First-principles data

At the HSE06 (partly with r²SCAN force constants) + T-matrix and Boltzmann transport level, a N_O center in α-alumina in R-3c (charge -1, no free-carrier scattering, 1e20 defects/cm³, 300 K, relaxation-time approximation) (remark: the same calculation in r2SCAN missed its lab check on dopants that give free carriers; the defect's scattering is probably a little low) shows a frequency below which phonons contribute 50% of κL of 4.8 THz and a phonon MFP at 50% thermal conductivity accumulation of 53 nm.
At the HSE06 (partly with r²SCAN force constants) + T-matrix and Boltzmann transport level, Br on C's site in C in Fd-3m (charge +1, no free-carrier scattering, 1e20 defects/cm³, 300 K, relaxation-time approximation) (remark: the same calculation in r2SCAN missed its lab check on dopants that give free carriers; from a small supercell, whose images affect the defect strongly; the force constants are rough) shows a frequency below which phonons contribute 50% of κL of 5.0 THz and a phonon MFP at 50% thermal conductivity accumulation of 570 nm.
According to HSE06 (partly with r²SCAN force constants) + T-matrix and Boltzmann transport, a Pt_Ge center in diamond-cubic germanium (neutral, 1e20 defects/cm³, 300 K, relaxation-time approximation) (remark: the same calculation in r2SCAN missed its lab check; rough, as its electronic state depends on the k-points; rough, as an atom is too loosely held to be harmonic; the force constants are rough) has a frequency below which phonons contribute 50% of κL of 2.8 THz and a phonon MFP at 50% thermal conductivity accumulation of 35 nm.
According to r²SCAN + T-matrix and Boltzmann transport, Be on In's site in ZnInGaO4 in R3m (ordered model, charge -1, Be relaxed off the site, no free-carrier scattering, 1e20 defects/cm³, 300 K, relaxation-time approximation) (remark: this method missed its lab check on dopants that give free carriers; the defect's scattering is probably a little low; the real, disordered material conducts heat much less well) has a frequency below which phonons contribute 50% of κL of 1.4 THz and a phonon MFP at 50% thermal conductivity accumulation of 250 nm.
At the r²SCAN + T-matrix and Boltzmann transport level, a Sb_In center in zinc-blende indium phosphide in F-43m (neutral, 1e20 defects/cm³, 300 K, relaxation-time approximation) (remark: this method missed its lab check) shows a frequency below which phonons contribute 50% of κL of 2.0 THz and a phonon MFP at 50% thermal conductivity accumulation of 140 nm.
According to HSE06 (partly with r²SCAN force constants) + T-matrix and Boltzmann transport, interstitial O in wurtzite AlN in P63mc (neutral, 1e20 defects/cm³, 300 K, relaxation-time approximation) (remark: the same calculation in r2SCAN missed its lab check) has a frequency below which phonons contribute 50% of κL of 3.6 THz and a phonon MFP at 50% thermal conductivity accumulation of 460 nm.
At the PBEsol (partly with r²SCAN force constants) + T-matrix and Boltzmann transport level, substitutional B on the Zn site in ZnO (zinc monoxide) (defects of charge +1 at 1×10²⁰ cm⁻³, 300 K, single-mode relaxation time approximation, no scattering by free electrons or holes) (remark: the same calculation in r2SCAN missed its lab check on dopants that give free carriers; the defect's scattering is probably a little low) shows a frequency below which phonons contribute 50% of κL of 1.8 THz and a phonon MFP at 50% thermal conductivity accumulation of 140 nm.
At the r²SCAN + T-matrix and Boltzmann transport level, an Al_Si center in zinc-blende Ge0.5Si0.5 (ordered model, charge -1, no free-carrier scattering, 1e20 defects/cm³, 300 K, relaxation-time approximation) (remark: this method missed its lab check on dopants that give free carriers; the change in the bonds probably reaches beyond the atoms calculated; the real, disordered material conducts heat much less well) shows a frequency below which phonons contribute 50% of κL of 1.9 THz and a phonon MFP at 50% thermal conductivity accumulation of 960 nm.
At the r²SCAN + T-matrix and Boltzmann transport level, Si on P's site in zinc-blende BP in F-43m (charge -1, no free-carrier scattering, 1e20 defects/cm³, 300 K, relaxation-time approximation) (remark: this method missed its lab check on dopants that give free carriers; the change in the bonds probably reaches beyond the atoms calculated) shows a frequency below which phonons contribute 50% of κL of 5.3 THz and a phonon MFP at 50% thermal conductivity accumulation of 620 nm.
At the HSE06 (partly with r²SCAN force constants) + T-matrix and Boltzmann transport level, Nb on C's site in 3C-SiC in F-43m (charge +1, Nb relaxed off the site, no free-carrier scattering, 1e20 defects/cm³, 300 K, relaxation-time approximation) (remark: the same calculation in r2SCAN missed its lab check on dopants that give free carriers; the defect's scattering is probably a little low; may not be converged in the phonon mesh; from a small supercell, whose images affect the defect strongly) shows a frequency below which phonons contribute 50% of κL of 1.9 THz and a phonon MFP at 50% thermal conductivity accumulation of 3200 nm.
At the r²SCAN + T-matrix and Boltzmann transport level, an Y_Ga center in cubic gallium arsenide (neutral, 1e20 defects/cm³, 300 K, relaxation-time approximation) (remark: this method missed its lab check) shows a frequency below which phonons contribute 50% of κL of 2.2 THz and a phonon MFP at 50% thermal conductivity accumulation of 89 nm.
According to HSE06 (partly with r²SCAN force constants) + T-matrix and Boltzmann transport, a Te_As center in ZB indium arsenide (charge +1, no free-carrier scattering, 1e20 defects/cm³, 300 K, relaxation-time approximation) (remark: the same calculation in r2SCAN missed its lab check on dopants that give free carriers; the defect's scattering is probably a little low) has a frequency below which phonons contribute 50% of κL of 1.0 THz and a phonon MFP at 50% thermal conductivity accumulation of 430 nm.